Simulation summary

amorphous SiO2 functionalized with Si-CH3 at 4.1 groups per nm², etch step (*O)3Si(CH3) + H2O(g) → (*O)2Si(CH3)(OH) + *OH (H2O breaking the Si-O back bond), reaction site: Si, initial bonds to O: 1.61, 1.64 and 1.66 Å, to C: 1.84 Å, bond broken: 1.66 Å, cell area: 1.45 nm² by r2SCAN+rVV10 (remark: one patch of a glass that a learned potential made; one site of one small amorphous model; charges from the smooth valence density) -> Σq_Bader (gas-derived atoms, TS) -0.06 e
OH/NH-terminated β-Si3N4(0001) (6.0 OH/nm², 6.0 NH/nm²), etch step (*N)2(*NH)SiF + HCl(g) → (*N)2SiClF···*NH2 (HCl adding across the Si-N back bond (to *NH)), simulation cell of 1.50 nm² by r2SCAN+rVV10 (remark: the surface is metastable, as it has a lower form; charges from the smooth valence density) -> total Bader charge Q of the gas-derived atoms in the adsorbed-product structure -0.22 e